Computed values

(100)-oriented MoRu4Al3 surface (I4/mmm), 4.2 Å thick layer; DFT-r2SCAN; surface energy per unit area 2.6 J/m^2
(100)-oriented LaNiCuAl2 surface (P4/nmm), 10.6 Å thick layer; rMS-RPBEl (remark: doubtful: it includes the strain energy of another functional's geometry); surface energy per unit area 1.3 J/m^2
LaRh2B2N (I4/mmm), (100) surface, 5.8 Å film; DFT-PBEsol; surface energy per unit area 2.1 J/m^2
(110)-oriented Ba2SrMg surface (P4/mmm), 12.2 Å thick layer; DFT-PBEsol; surface energy per unit area 0.4 J/m^2
(100)-oriented Mg2ZnSSe2 surface (Cmc21), 18.5 Å thick layer; PET-OMat-S (machine-learned potential); surface energy per unit area 0.4 J/m^2
(110)-oriented Ca3MgAg2 surface (P4/mmm), 10.3 Å thick layer; DFT-r2SCAN; surface energy per unit area 0.6 J/m^2
(100)-oriented CaNi2Ga2 surface (P4/nmm), 6.2 Å thick layer; mBEEF (remark: doubtful: it includes the strain energy of another functional's geometry); surface energy per unit area 1.2 J/m^2
(10-11)-oriented Ba2Sr7 surface (P-3m1), 10.5 Å thick layer; DFT-PBEsol; surface energy per unit area 0.4 J/m^2
Cd2HgSe2Te (Cm), (010) surface, 8.8 Å film; SG4 (remark: doubtful: it includes the strain energy of another functional's geometry); surface energy per unit area 0.2 J/m^2
(001)-oriented Pt2Ni5 surface (C2/m), 17.0 Å thick layer; DFT-PBEsol; surface energy per unit area 2.6 J/m^2
(100)-oriented AgPbSeF surface (P4/nmm), 12.3 Å thick layer; DFT-HSE06; surface energy per unit area 0.3 J/m^2
(010)-oriented Na3BrI2 surface (Immm), 9.4 Å thick layer; DFT-PBEsol; surface energy per unit area 0.1 J/m^2
HfSb2 (Pnnm), (010) surface, 3.7 Å film; MACE-MPA-0 (machine-learned potential); surface energy per unit area 0.7 J/m^2
(001)-oriented Ag8Al3 surface (C2/m), 10.1 Å thick layer; EAM (force field); surface energy per unit area 1.2 J/m^2
(110)-oriented KNaPdSe2 surface (Cmc21), 10.7 Å thick layer; PET-OMAD-S (machine-learned potential); surface energy per unit area 0.8 J/m^2
Mg2ScSn3 (Cmmm), (100) surface, 6.7 Å film; r²SCAN+D3(BJ)-ATM; surface energy per unit area 0.8 J/m^2
(110)-oriented VMo3 surface (Fm-3m), 8.7 Å thick layer; DFT (LDA) (remark: doubtful: it includes the strain energy of another functional's geometry); surface energy per unit area 3.2 J/m^2
LaAs2 (P21/c), (001) surface, 10.2 Å film; DFT-HSE06; surface energy per unit area 1.0 J/m^2
(11-20)-oriented Pt2CuIn4 surface (R-3m), 8.6 Å thick layer; MACE-MPA-0 (machine-learned potential); surface energy per unit area 0.7 J/m^2
(101)-oriented Hf5Te4 surface (I4/m), 7.0 Å thick layer; HSEsol (remark: doubtful: it includes the strain energy of another functional's geometry); surface energy per unit area 1.2 J/m^2
KNaCd2Sb2 (P-3m1), (11-20) surface, 9.6 Å film; r²SCAN+rVV10 (remark: doubtful: it includes the strain energy of another functional's geometry); surface energy per unit area 0.4 J/m^2
(001)-oriented Hf2CrN3 surface (Immm), 18.4 Å thick layer; DFT-HSE06 (remark: doubtful: it includes the strain energy of another functional's geometry); surface energy per unit area 2.8 J/m^2
(010)-oriented Nb2Co3Cu surface (Ama2), 4.1 Å thick layer; DFT-r2SCAN; surface energy per unit area 2.5 J/m^2
(110)-oriented zinc-blende beryllia surface, 5.4 Å thick layer; LAK (remark: doubtful: it includes the strain energy of another functional's geometry); surface energy per unit area 1.6 J/m^2
YZnGa3 (I4mm), (100) surface, 6.2 Å film; DFT-HSE06 (remark: doubtful: it includes the strain energy of another functional's geometry); surface energy per unit area 0.9 J/m^2
YMn2Si2 (I4/mmm), (100) surface, 3.8 Å film; DFT-PBEsol; surface energy per unit area 2.3 J/m^2
(0001)-oriented Pt4B surface (R-3m), 5.3 Å thick layer; DFT-r2SCAN; surface energy per unit area 1.3 J/m^2
(010)-oriented V2Rh3 surface (Immm), 7.1 Å thick layer; MACE-MPA-0 (machine-learned potential); surface energy per unit area 2.3 J/m^2
(001)-oriented HfPdSi surface (Pnma), 11.3 Å thick layer; DFT-r2SCAN; surface energy per unit area 2.5 J/m^2
CdZnS2 (Pmc21), (010) surface, 20.6 Å film; PET-OMat-S (machine-learned potential); surface energy per unit area 0.4 J/m^2
(111)-oriented NbW surface (Fd-3m), 18.5 Å thick layer; DFT-PBEsol; surface energy per unit area 3.2 J/m^2
LaCuO3 (Pbcm), (010) surface, 6.3 Å film; DFT-PBEsol; surface energy per unit area 1.0 J/m^2